formula, space group, system, functional, remark, result
m-HfO2, -, "nearest-neighbor Ta_Hf–H_i pair, total magnetic moment 0 μB for q = +2 and 1 μB for q = +1, metastable configuration at q = +1", r²SCAN, one charge is never the lowest (negative U); the pair isn't bound at some charges; from an extrapolated curve; such values missed their lab check, "reorganisation energy λ for q = +1, starting at the q = +2 equilibrium geometry 0.75 eV; Huang–Rhys S of the final charge state +1 after a vertical transition at the geometry of charge state +2 13"
a shorted capacitor of monoclinic (P21/c) Hf0.5Zr0.5O2 (001) between Pt(110) electrodes, -, "8 cation planes thick, ordered alloy, clamped to the polar phase's lattice, twofold axis a along the polar phase's long axis, fcc Pt strained to fit the film, abrupt single-domain model", LDA on r2SCAN+rVV10 geometries, the same calculation in HSE06 missed its lab check; the electrode is strained by up to 5.7%; an electrode reconstructed, two-interface average electron barrier Φe 1.62 eV; hole injection barrier averaged over the top and bottom electrodes 2.12 eV
MgO, Fm-3m, "Li on Mg's site next to Na on Mg's site, charge 0, spin 1, about C2v symmetry, nucleus: Mg with 6 O at 2.03 to 2.13 Å, 2.03 Å from the atom with the most spin, mean of 2 alike", PBEsol on HSE06 geometries, "HSE06, which gave the structure, may spread the hole too far; the isotropic part lacks core polarization", A_iso(²⁵Mg) 1.22 MHz; ²⁵Mg axial hyperfine parameter b (A∥ = a + 2b) -0.11 MHz
hydroxylated monoclinic ZrO2 (-111) facet with 4.5 μ-OH groups per nm², -, "Si atom (bonded to O and 3 C) of intact adsorbed SiMe3(OMe), coverage = 0.75/nm2", r2SCAN+rVV10, a bond of the surface opens, Si-O bond distance 1.71 Å; min. Si-C bond distance 1.85 Å; longest Si-C bond distance 1.87 Å; perpendicular height above the outermost heavy atom of the adsorbate-free substrate 2.1 Å
Si(100)-(2×1)-H phase with all dimers doubly occupied as H–Si–Si–H, -, "those unreacted Si-H bonds that were held in place (4 per cell) around the step Si-H* + Mo(NtBu)2(NMe2)2 → Si-Mo(NtBu)2(NMe2)* + HNMe2, lateral cell size 1.2 nm²", finite-field PBEsol, not checked against measurements; the product may have lower forms; each bond is taken as a local mode, total IR intensity of their stretching modes after the reaction step (electric field normal to the surface) 34 km/mol
the reaction Rh(hfac)(CO)2* → Rh(CO)2* + hfac* on Rh(211) precovered with 5.6 NH per nm², -, "1.78 nm² cell, hfac: hexafluoroacetylacetonate", RPBE//rev-vdW-DF2, "a lower path may have been missed; DFT didn't follow the whole path; the reactant is unbound in this method, so this means little; the top lies below the separated reactants or products", "ETS − EIS, with the adsorbed reactant as initial state -0.22 eV"
"GaN(10-10) with one NH2 on each top Ga and one H on each top N, after 2.0 NH2 per nm² are replaced by Cl", -, lateral cell area of 0.99 nm², RPBE//r2SCAN+rVV10, -, "E_vac(modified) − E_vac(unmodified), each relative to the potential deep in the slab 0.81 eV"
transition state of the gas-phase abstraction Ir(EtCp)(CO)2 + NH2 → Ir(cyclo[C(CH2CH2)CHCHCHCH])(CO)2 + NH3, -, along the doublet reaction coordinate, ωB97X-D3(BJ), -, imaginary frequency ν‡ (absolute value) 1851 cm-1; sum of Hirshfeld charges on the atoms of the first reactant 0.06 e; fragment spin population of reactant 1 0.48
zinc blende GaP, -, "germanium diffusing interstitially, path: the lowest for long-range travel, charge +2", r²SCAN, a rival form or path lies close; not checked against measurements, "energy barrier to migration with the cell volume changed hydrostatically by -1.5% 1.309 eV; energy barrier to migration with the cell volume changed hydrostatically by +1.5% 1.246 eV; activation energy for migration in the most favorable orientation, (001) biaxial strain of -2% 1.284 eV; lowest migration barrier over all orientations with uniaxial stress along [110] giving -1% strain 1.238 eV; lowest migration barrier over all orientations with uniaxial stress along [110] giving +1% strain 1.201 eV"
F-doped α-Ga2O3 (R-3c) with 2.08% of the O sites substituted (1.3×10²¹ cm⁻³), -, "neutral dopants arranged periodically, fixed undoped r2SCAN cell, without spin-orbit interaction", HSE06 on r2SCAN geometries, not checked against measurements, "EF − EC (rigid-band approximation, undoped host at the same electron concentration) 1.294 eV; D(EF) for rigid bands of the pure host at matched electron density 1.9e+21 per eV per cm³"
reaction Al(CH3)3* → Al(CH3)2* + CH3* on Al-terminated γ-TiAl(110) precovered with 17.5 F per nm², -, simulation cell of 1.37 nm² in the surface plane, r2SCAN+rVV10//rev-vdW-DF2, this method puts whole depositions too far uphill; the surface itself rearranges; an adsorbed state may be short-lived; the layer rearranges into a lower form than its reference; the layer has a lower arrangement that the search missed; the search may have missed a lower arrangement of the layer; may include a further rebuilding of the surface; the slab's lower magnetic state isn't used, energy of reaction with all species adsorbed separately -1.34 eV
rutile SnO2, -, "nearest-neighbor Al_Sn–In_Sn pair, charge -1, spin 1/2, about Cs symmetry, nucleus: Al with 6 O at 1.86 to 2.06 Å, part of the defect, 2.06 Å from the atom with the most spin", PBEsol on HSE06 geometries, -, ²⁷Al nuclear quadrupole coupling constant (NQCC) -2.09 MHz; local spin population from Voronoi analysis -0.007 electrons
"CO on the Si-terminated RhSi(011) surface (MnP type, axes b < a < c) with a precoverage of 3.8 Cl per nm²", -, simulation cell of 1.58 nm² in the surface plane, rev-vdW-DF2, this method missed its lab check on clean surfaces, adsorption energy E_ads (negative = bound) -1.44 eV; change in adsorption energy relative to the clean surface (positive = weaker binding) -0.16 eV
the reaction SiH4* → SiH3* + H* on Ir(211) precovered with 1.6 acac per nm², -, "1.82 nm² cell, acac: acetylacetonate", rev-vdW-DF2, the layer has a lower arrangement that the search missed; counts from the reactant's rearranged layer; the search may have missed a lower arrangement of the layer; the saddle is mainly another motion than the bond's breaking; further bonds break past the saddle, transition-state Si–H bond length for the bond being broken 1.53 Å; modulus of the imaginary harmonic frequency of the transition structure on a rigid slab 72 cm-1; Bader charge on the adsorbate in the transition state (net) 0.03 e; ZPE correction to the forward barrier -0.01 eV
"InMe3 adsorbed on AlN(0001), with three F for every four top Al atoms", -, "non-dissociative adsorption, θ = 1.00 nm⁻²", r2SCAN+rVV10, "not checked against measurements; partly dissociated, with a bond stretched by over 18%; the slab has an unscreened polarization field; at best metastable, as a reacted form is lower in r2SCAN+rVV10; a bond of the surface opens", adsorption energy (negative if bound) -2.63 eV
bare W(110), -, "reaction F* + SiMe3* → SiMe3F (ligand's removal by a reducing agent's fragment; following SiMe3F → SiMe3* + F*; the grafted Si is bonded to three W of the surface), 1.13 nm² cell", r2SCAN+rVV10, -, net Bader charge of the reacting Si atom at the saddle point 1.87 e; net Bader charge of the reacting F atom at the saddle point -0.76 e